DFT results

* interstitial H in amorphous In-Sn-O with an In/Sn atomic ratio of 9/1, 153-atom sample no. 6: r²SCAN (remark: a learned potential made the glass; not checked against measurements; the RPA puts such levels lower in energy) energy below the CB edge at which the formation energies of the most stable +1 site and the most stable -1 site cross (hydride only for charge -1) -1.69 eV
* interstitial H in amorphous In-W-O with an In/W atomic ratio of 14/1, mean over sites: HSE06 (relaxed in HSE06) (remark: a learned potential made the glass; not checked against measurements; the RPA puts such levels lower in energy; single trapped electrons weren't searched, and may be lower in hybrids) (+1/-1) transition level below the conduction band minimum (only hydride configurations counted for charge -1) -1.12 eV
* HfZrO4 in P21, In on Hf's site, an ordered alloy: DD-RSH-CAM (remark: this method missed its lab check) transition level (+1/-1) below Ec 5.05 eV
* O_i in a-Ga2O3, at a site where it rests at charge 0 as a peroxide ion, with O bonded to Ga at 2.14 Å, Ga at 2.16 Å, and O bonded to Ga at 1.84 Å: HSE06 (relaxed in HSE06) (remark: a learned potential made the glass; not checked against measurements, and a related check on crystals missed; one site in one model; a lower form of another sort isn't counted) acceptor level (0/-1) below Ec 1.23 eV, double acceptor level (-1/-2) below Ec 2.41 eV, acceptor level (0/-1) above Ev 2.41 eV, double acceptor level (-1/-2) above Ev 1.23 eV
* interstitial H in amorphous In-Sn-O with an In/Sn atomic ratio of 5/1, 155-atom sample no. 2: r²SCAN (remark: a learned potential made the glass; not checked against measurements; the RPA puts such levels lower in energy; corrected for the glass's own relaxation) energy below the CB edge at which the formation energies of the most stable +1 site and the most stable -1 site cross (hydride only for charge -1) -1.58 eV
* interstitial O in amorphous In-Ga-Zn oxide (In:Ga:Zn = 4:1:1), at a site where it rests at charge 0 as a peroxide ion, with O bonded to Zn at 2.01 Å, In at 2.21 Å, In at 2.65 Å, and O bonded to In at 2.20 Å, In at 2.26 Å: DD-PBE0 (remark: a learned potential made the glass; not checked against measurements, and a related check on crystals missed; a single hole may be bound too weakly; one site in one model; includes a lasting rearrangement of the glass) acceptor level (0/-1) below Ec 0.21 eV, double acceptor level (-1/-2) below Ec 1.28 eV
* N_O in amorphous Ga-Zn oxide (Ga:Zn = 1:1), at an O site originally bonded to Ga at 1.85 Å, Ga at 1.86 Å, Ga at 1.87 Å: HSE06 (remark: a learned potential made the glass; not checked against measurements, and a related check on crystals missed; the RPA puts such levels lower in energy; one site in one model) transition level (+1/-1) below Ec 1.37 eV
* B-site silicon with a neighboring hydrogen adatom in a substrate-free single layer of h-BN: HSE06 (remark: the carrier is lower when delocalised; the conduction band edge is a weakly bound state; such values missed their lab check) donor level (+1/0) below Ec 6.85 eV
* H_i defect in amorphous In-W-Zn oxide, cation ratio In:W:Zn = 3:1:2, 155-atom sample no. 3: DD-PBE0 (remark: a learned potential made the glass; not checked against measurements) energy below the CB edge at which the formation energies of the most stable +1 site and the most stable -1 site cross (hydride only for charge -1) -0.17 eV, (+1/-1) charge transition level below the conduction band minimum, between the most stable site of each charge state 0.21 eV
* H_i defect in amorphous In-Ga-Sn oxide, cation ratio In:Ga:Sn = 4:1:1, mean over sites: HSE06 (remark: a learned potential made the glass; not checked against measurements; the RPA puts such levels lower in energy) (+1/-1) transition level below the conduction band minimum (only hydride configurations counted for charge -1) -1.38 eV
* an O vacancy holding one H in amorphous Ga-Sn-Zn oxide (Ga:Sn:Zn = 1:2:4), mean over sites: HISS (remark: a learned potential made the glass; not checked against measurements; some of its traps are shallow in r2SCAN, and may ionise in a larger cell; at some sites another trap is over 1 eV lower) transition level (+1/-1) below Ec 0.01 eV, depth of the ε(+1/-1) transition level below the CBM, after any downhill hop at each charge -0.13 eV
* substitutional chlorine impurity (Cl_O) in amorphous InGaZnO4 prepared by melt quenching at 270 K/ps, at an O site originally bonded to Ga at 1.87 Å, Zn at 2.03 Å, Zn at 2.05 Å, In at 2.26 Å: DD-PBE0 (remark: a learned potential made the glass; not checked against measurements; one site in one model; one of its charges may have a lower form; includes a lasting rearrangement of the glass) transition level (+1/-1) below Ec 0.05 eV
* interstitial H in amorphous In-Hf-Zn oxide (In:Hf:Zn = 3:1:2), mean over samples: HSE06 (remark: a learned potential made the glass; not checked against measurements; the RPA puts such levels lower in energy; some of its traps are shallow in r2SCAN, and may ionise in a larger cell) (+1/-1) charge transition level below the conduction band minimum, between the most stable site of each charge state -0.31 eV
* interstitial H in amorphous In-W oxide (In:W = 5:1), 165-atom sample no. 4: HSE06 (remark: a learned potential made the glass; not checked against measurements; the RPA puts such levels lower in energy) energy below the CB edge at which the formation energies of the most stable +1 site and the most stable -1 site cross (hydride only for charge -1) -0.76 eV, (+1/-1) charge transition level below the conduction band minimum, between the most stable site of each charge state -0.20 eV
* an O vacancy in amorphous In-Ga-Zn oxide (In:Ga:Zn = 2:1:1), mean over sites: DD-PBE0 (remark: a learned potential made the glass; not checked against measurements; some of its traps are shallow in r2SCAN, and may ionise in a larger cell) transition level (+2/0) below Ec 0.07 eV
* O_i defect in amorphous In-Ga-Zn oxide, cation ratio In:Ga:Zn = 3:1:1, at a site where it rests at charge 0 as a peroxide ion, with O bonded to Zn at 1.97 Å, Ga at 2.04 Å, and O bonded to In at 2.09 Å, In at 2.19 Å: HSE06 (remark: a learned potential made the glass; not checked against measurements, and a related check on crystals missed; a single hole may be bound too weakly; one site in one model; includes a lasting rearrangement of the glass) acceptor level (0/-1) below Ec -0.31 eV, double acceptor level (-1/-2) above Ev 0.96 eV
* alpha-quartz GeO2 in P3121, In on Ge's site: DD-RSH-CAM (remark: the host's gap may be too wide; this method missed its lab check) acceptor level (0/-1) below Ec 4.74 eV
* fluorine-on-oxygen substitutional defect in amorphous indium-gallium-zinc oxide (In:Ga:Zn molar ratio of 3:1:2), at an O site originally bonded to Zn at 1.94 Å, Ga at 1.95 Å, Zn at 2.06 Å, In at 2.24 Å: HISS (remark: a learned potential made the glass; not checked against measurements; one site in one model; one of its charges may have a lower form; may include the glass's own relaxation; includes a lasting rearrangement of the glass) transition level (+1/-1) below Ec -1.62 eV
* N_O in amorphous Ga-Zn oxide (Ga:Zn = 1:2), at an O site originally bonded to Ga at 1.77 Å, Zn at 1.90 Å, Zn at 1.96 Å: HSE06 (remark: a learned potential made the glass; not checked against measurements, and a related check on crystals missed; the RPA puts such levels lower in energy; one site in one model) transition level (+1/-1) below Ec 0.85 eV
* interstitial O in amorphous In-Ga-O with an In/Ga atomic ratio of 2/1, at a site where it rests at charge 0 as a peroxide ion, with O bonded to In at 2.18 Å, In at 2.23 Å, In at 2.26 Å, and O bonded to In at 2.17 Å, In at 2.43 Å, In at 2.56 Å: DD-PBE0 (remark: a learned potential made the glass; not checked against measurements, and a related check on crystals missed; one site in one model) transition level (0/-2) below Ec 1.34 eV, transition level (0/-2) above Ev 2.00 eV
* fluorine-on-oxygen substitutional defect in amorphous indium-gallium-zinc oxide (In:Ga:Zn molar ratio of 1:4:1), at an O site originally bonded to Ga at 1.87 Å, Ga at 2.10 Å, In at 2.18 Å: HSE06 (remark: a learned potential made the glass; not checked against measurements; one site in one model; one of its charges may have a lower form) transition level (+1/-1) below Ec -1.02 eV
* O_i defect in amorphous In-Ga-Zn oxide, cation ratio In:Ga:Zn = 2:3:1, at a site where it rests at charge 0 as a peroxide ion, with O bonded to Ga at 1.97 Å, In at 2.33 Å, In at 2.57 Å, and O bonded to In at 2.28 Å, In at 2.43 Å: HSE06 (relaxed in HSE06) (remark: a learned potential made the glass; not checked against measurements, and a related check on crystals missed; one site in one model) acceptor level (0/-1) below Ec 0.92 eV, double acceptor level (-1/-2) below Ec 1.55 eV, transition level (0/-2) above Ev 1.66 eV, acceptor level (0/-1) above Ev 1.98 eV, double acceptor level (-1/-2) above Ev 1.35 eV
* interstitial O in amorphous Ga-Zn oxide (Ga:Zn = 1:5), at a site where it rests at charge 0 as a peroxide ion, with O bonded to Zn at 2.02 Å, Zn at 2.03 Å, Zn at 2.10 Å, and O bonded to Zn at 1.96 Å, Zn at 2.16 Å: HISS (remark: a learned potential made the glass; not checked against measurements, and a related check on crystals missed; a single hole may be bound too weakly; one site in one model; includes a lasting rearrangement of the glass) acceptor level (0/-1) below Ec 0.66 eV, acceptor level (0/-1) above Ev 2.71 eV
* alpha-quartz SiO2 in P3221, Nb on Si's site: DD-RSH-CAM (remark: less sure for a partly filled d or f shell; a charge may not be stable; the carriers may be the host's own; the host's gap may be too wide; this method missed its lab check) triple acceptor level (-2/-3) below Ec 0.22 eV
* O_i defect in amorphous In-Ga-Zn oxide, cation ratio In:Ga:Zn = 1:1:2, at a site where it rests at charge 0 as a peroxide ion, with O bonded to Ga at 1.89 Å, Ga at 1.97 Å, and O bonded to Zn at 2.10 Å, In at 2.14 Å: HSE06 (relaxed in HSE06) (remark: a learned potential made the glass; not checked against measurements, and a related check on crystals missed; one site in one model; includes a lasting rearrangement of the glass; a lower form of another sort isn't counted) double acceptor level (-1/-2) below Ec 1.78 eV, double acceptor level (-1/-2) above Ev 0.85 eV
* interstitial H in amorphous Sn-Zn-O with an Sn/Zn atomic ratio of 1/1, 155-atom sample no. 1: DD-PBE0 (remark: a learned potential made the glass; not checked against measurements) energy below the CB edge at which the formation energies of the most stable +1 site and the most stable -1 site cross (hydride only for charge -1) -0.76 eV, (+1/-1) charge transition level below the conduction band minimum, between the most stable site of each charge state -0.15 eV
* oxygen vacancy in amorphous In2O3, 180-atom sample no. 6: r²SCAN (remark: a learned potential made the glass; not checked against measurements; the RPA puts such levels lower in energy; the neutral vacancy may ionise in a larger cell) (+2/0) charge transition level below the conduction band minimum, between the most stable site of each charge state -0.79 eV
* interstitial O in amorphous Ga-Zn-O with an Ga/Zn atomic ratio of 5/1, mean over sites: HSE06 (remark: a learned potential made the glass; not checked against measurements, and a related check on crystals missed; the RPA puts such levels lower in energy) transition level (0/-2) below Ec 1.69 eV
* O_i defect in amorphous In-Ga-Zn oxide, cation ratio In:Ga:Zn = 10:1:1, at a site where it rests at charge 0 as a peroxide ion, with O bonded to In at 2.17 Å, In at 2.21 Å, and O bonded to In at 2.16 Å, In at 2.24 Å: r²SCAN (remark: a learned potential made the glass; not checked against measurements, and a related check on crystals missed; a single hole may be bound too weakly; one site in one model; includes a lasting rearrangement of the glass) acceptor level (0/-1) below Ec -0.25 eV, acceptor level (0/-1) above Ev 1.29 eV
* interstitial O in amorphous In-Ga oxide (In:Ga = 1:1), at a site where it rests at charge 0 as a peroxide ion, with O bonded to Ga at 1.90 Å, In at 2.18 Å, In at 2.53 Å, and O bonded to In at 2.13 Å, In at 2.43 Å: HSE06 (remark: a learned potential made the glass; not checked against measurements, and a related check on crystals missed; the RPA puts such levels lower in energy; one site in one model) transition level (0/-2) below Ec 1.13 eV
* one H atom captured by and sitting in an O vacancy of amorphous SnO2, mean over sites: HSE06 (remark: a learned potential made the glass; not checked against measurements; the RPA puts such levels lower in energy; some of its traps are shallow in r2SCAN, and may ionise in a larger cell; at some sites another trap is over 1 eV lower) transition level (+1/-1) below Ec -0.89 eV, depth of the ε(+1/-1) transition level below the CBM, after any downhill hop at each charge -1.36 eV
* m-zirconia, point defect Cr_{i}: HSE06 (remark: a lower state may be missing; less sure for a partly filled d or f shell; a charge may not be stable; the host's gap may be too narrow; this method missed its lab check) acceptor level (0/-1) below Ec 0.29 eV